Simulation summary

Ti2CoAl3 [P4/mmm]; r²SCAN; DOS within ~0.4 eV of EF 0.693 states/eV per atom
Mg4Zn3CdIn4 [P-43m]; optB88-vdW; DOS within ~0.4 eV of EF 0.356 states/eV per atom